Sr5SnSb2 (Cmcm) was studied in HSEsol, where its formation energy equals -1.02 eV/atom.

NiAs-type BaO (P6_3/mmc) was studied in r²SCAN+rVV10, where its volume equals 20.2 Å³/atom.

Within DFT-r2SCAN, the (10-10) surface of Be3TaN3 (P63/mmc) is found to have a surface energy of 2.06 J/m2.

Measurements on RhBi2 (phase not stated) find a band gap of 0 eV (a metal, no gap). RhBi2 (P31m) was studied in DFT-PBEsol, where its computed band gap equals 0.00 eV.